| Compound | Space group | Theory | Remark | Result |
|---|---|---|---|---|
| LiEuZn3O5 | R3m, no. 160 | r2SCAN | the magnetic order is undecided | net moment 0.60 μB/atom |
| Na2FeO3 | C2 | r2SCAN+U | - | energy of formation -1.63 eV/atom |